## 3R-moly disulfide, nanosheet, 5 layers
LDA results
m_h* (harmonic average over directions): 0.659 mₑ

## LiNaAg2O2 [C2/c]
PBE results
m_h* (harmonic average over directions): 0.686 mₑ
polycrystalline shear modulus in the Voigt-Reuss-Hill approximation: 16.99 GPa
Hill-averaged Young's modulus: 46.10 GPa
ω_max(Γ) of the simulation cell: 501.6 cm^-1
VRH Poisson's ratio: 0.356
polycrystalline P-wave velocity: 3.829 km s⁻¹

## CdZnCl2Br2 [Cm], sheet, 2 layers
SCAN results
m_h* (harmonic average over directions): 0.856 mₑ

## TiSiN2O [Cc]
PBE results
remark: doubtful
m_h* (harmonic average over directions): 2.265 mₑ

## Sb4Se3Te3 [C2/m], nanosheet, 1 layer
r2SCAN+D4 results
remark: doubtful
m_h* (harmonic average over directions): 0.887 mₑ

## I4PbSn [P2/m]
PBEsol+D3 results
m_h* (harmonic average over directions): 0.672 mₑ

## Cl6Cs2GaLi [R-3m]
PBEsol results
m_h* (harmonic average over directions): 1.573 mₑ

## Hg2Mg3S2Te3 [Cm]
LDA results
m_h* (harmonic average over directions): 0.493 mₑ

## AuI4Li [P2_1/c]
PBEsol+D3 results
m_h* (harmonic average over directions): 1.188 mₑ

## Al4AsPSb2 [Cm]
PBEsol results
m_h* (harmonic average over directions): 0.210 mₑ
polycrystalline shear modulus in the Voigt-Reuss-Hill approximation: 33.94 GPa
Hill-averaged Young's modulus: 86.35 GPa
VRH Poisson's ratio: 0.272
empirical Vickers hardness estimate: 5.125 GPa

## Cd2MgO6Zn3 [P1]
mBJ results
m_h* (harmonic average over directions): 1.255 mₑ

## Zr3Si3N8 [Pm]
PBE results
remark: doubtful
m_h* (harmonic average over directions): 1.710 mₑ

## AlAs2In4P3 [Cm]
LDA results
m_h* (harmonic average over directions): 0.100 mₑ

## BaCaMoO8W [I-4]
LDA results
remark: doubtful
m_h* (harmonic average over directions): 2.483 mₑ

## B6CsH6K [F-43m]
PBEsol results
m_h* (harmonic average over directions): 3.399 mₑ
polycrystalline shear modulus in the Voigt-Reuss-Hill approximation: 5.73 GPa
Hill-averaged Young's modulus: 15.25 GPa
ω_max(Γ) of the simulation cell: 2501 cm^-1
ΔH_mix relative to KB3H3 (Fm-3m) and CsB3H3 (Fm-3m): 8.304 meV per atom
VRH Poisson's ratio: 0.331

## Ca12N4AsP3 [Pm]
PBEsol results
m_h* (harmonic average over directions): 0.375 mₑ
ΔH_mix relative to Ca3NAs (Pnma) and Ca3NP (Pnma): 1.638 meV per atom

## Ga2Al4P3Sb3 [Pm]
PW91 results
m_h* (harmonic average over directions): 0.200 mₑ

## Al2Ga2S3Se3 [Cm]
rev-vdW-DF2 results
m_h* (harmonic average over directions): 0.828 mₑ

## Al4BiSb3 [Pmm2]
PBE+D3(BJ) results
m_h* (harmonic average over directions): 0.139 mₑ
polycrystalline shear modulus in the Voigt-Reuss-Hill approximation: 28.99 GPa
Hill-averaged Young's modulus: 73.30 GPa
ω_max(Γ) of the simulation cell: 338.7 cm^-1
VRH Poisson's ratio: 0.264
polycrystalline P-wave velocity: 4.367 km s⁻¹

## Hf3S4Se2 [C2/m]
rev-vdW-DF2 results
m_h* (harmonic average over directions): 0.611 mₑ

## CdMgS2 [P3m1]
PBE results
m_h* (harmonic average over directions): 0.535 mₑ

## GaInO6Y2 [R3]
PBEsol results
remark: doubtful
m_h* (harmonic average over directions): 2.612 mₑ

## Ge2SeSnTe2 [P3m1]
rSCAN results
m_h* (harmonic average over directions): 0.066 mₑ